Simulation summary

Calculations on gaseous Mo(OMe)4 (name: tetramethoxomolybdenum) with ωB97M-V//ωB97X-D3(BJ) (remark: a ground state's spin is unsure) yield a ground state multiplicity M of 1. With ωB97M-V//ωB97X-D3(BJ), we obtain for gaseous CoF(NH2) (name: amidofluorocobalt) a ground state multiplicity M of 4. Calculations on gaseous Ga(iPr)2⁺ (cation of: diisopropylgallium) with ωB97M-V//ωB97X-D3(BJ) yield a ground state multiplicity M of 1. With ωB97M-V//ωB97X-D3(BJ), we obtain for gaseous Co(NH2) (name: amidocobalt) (remark: spin-contaminated) a ground state multiplicity M of 3. Calculations on gaseous Fe(CO)3(NH3)⁺ (cation of: amminetricarbonyliron) with ωB97M-V//ωB97X-D3(BJ) (remark: a ground state's spin is unsure) yield a ground state multiplicity M of 4. Calculations on gaseous Co(MeCp)(CO)⁻ (anion of: carbonyl(methylcyclopentadienyl)cobalt) with ωB97M-V//ωB97X-D3(BJ) (remark: spin-contaminated) yield a ground state multiplicity M of 2. Calculations on gaseous MoCl4⁺ (cation of: molybdenum tetrachloride) with ωB97M-V//ωB97X-D3(BJ) yield a ground state multiplicity M of 2. Calculations on gaseous SeBr with ωB97M-V//PBE0-D3(BJ) yield an electronic ground-state spin multiplicity of 2. With ωB97M-V//ωB97X-D3(BJ), we obtain for gaseous Al(C5Me5) (name: (pentamethylcyclopentadienyl)aluminium) a ground state multiplicity M of 1. Calculations on gaseous AsH(NMe2)⁻ (anion of: (dimethylamido)hydridoarsenic) with ωB97M-V//ωB97X-D3(BJ) yield a ground state multiplicity M of 1. With ωB97M-V//ωB97X-D3(BJ), we obtain for gaseous Mn(MeCp)⁺ (cation of: (methylcyclopentadienyl)manganese) a ground state multiplicity M of 6. Calculations on gaseous Mo(N(CH3)2)Cl4 with ωB97M-V//ωB97X-D3(BJ) yield a multiplicity of the most stable spin state of 2. Calculations on gaseous Bi(NMe2) with ωB97M-V//PBE0-D3(BJ) (remark: a ground state's spin is unsure) yield an electronic ground-state spin multiplicity of 3. With ωB97M-V//ωB97X-D3(BJ), we obtain for gaseous PtO(OH) (name: hydroxooxoplatinum) a ground state multiplicity M of 2. Calculations on gaseous MoCl2(OH)⁺ (cation of: dichloro(hydroxo)molybdenum) with ωB97M-V//ωB97X-D3(BJ) yield a ground state multiplicity M of 3. With ωB97M-V//ωB97X-D3(BJ), we obtain for gaseous Al(NEtMe2) (name: (ethyldimethylamine)aluminium) a ground state multiplicity M of 2. Calculations on gaseous Mn(MeCp)⁻ (anion of: (methylcyclopentadienyl)manganese) with ωB97M-V//ωB97X-D3(BJ) yield a ground state multiplicity M of 6. Calculations on gaseous B(OH) with ωB97M-V//PBE0-D3(BJ) yield an electronic ground-state spin multiplicity of 1. Calculations on gaseous Ru(Me-amd)⁻ (anion of: (N,N'-dimethylacetamidinato)ruthenium) with ωB97M-V//ωB97X-D3(BJ) yield a ground state multiplicity M of 5. With ωB97M-V//ωB97X-D3(BJ), we obtain for gaseous RuH2Cl⁻ (anion of: chlorodihydridoruthenium) a ground state multiplicity M of 3. With ωB97M-V//PBE0-D3(BJ), we obtain for gaseous CoCp(CO)(NCMe) (NCMe: acetonitrile) (remark: a ground state's spin is unsure) an electronic ground-state spin multiplicity of 1. Calculations on gaseous IrO2I (name: iododioxoiridium) with ωB97M-V//ωB97X-D3(BJ) yield a ground state multiplicity M of 1. With ωB97M-V//ωB97X-D3(BJ), we obtain for gaseous Ta(SH)3⁻ (rearranged, anion of: tris(sulfanyl)tantalum) a ground state multiplicity M of 2. Calculations on gaseous Cu(hfac)(vtms)⁺ (cation of: (hexafluoroacetylacetonato)(vinyltrimethylsilane)copper) with ωB97M-V//ωB97X-D3(BJ) yield a ground state multiplicity M of 2. Calculations on gaseous TaF (name: tantalum monofluoride) with ωB97M-V//ωB97X-D3(BJ) yield a ground state multiplicity M of 3. With ωB97M-V//PBE0-D3(BJ), we obtain for gaseous Rh(MeCp)(CO)2 an electronic ground-state spin multiplicity of 1. Calculations on gaseous Zr(MeCp)2⁺ (cation of: bis(methylcyclopentadienyl)zirconium) with ωB97M-V//ωB97X-D3(BJ) yield a ground state multiplicity M of 2. Calculations on gaseous Mo(SiH3O)(OH)I2 with ωB97M-V//ωB97X-D3(BJ) yield a multiplicity of the most stable spin state of 3. With ωB97M-V//PBE0-D3(BJ), we obtain for gaseous PtF an electronic ground-state spin multiplicity of 2. With ωB97M-V//PBE0-D3(BJ), we obtain for gaseous FeI (remark: a ground state's spin is unsure) an electronic ground-state spin multiplicity of 4. With ωB97M-V//ωB97X-D3(BJ), we obtain for gaseous MoO(SiH3)Cl2 a multiplicity of the most stable spin state of 2. With ωB97M-V//ωB97X-D3(BJ), we obtain for gaseous W(NH3)⁻ (in loosely held pieces, anion of: amminetungsten) a ground state multiplicity M of 6.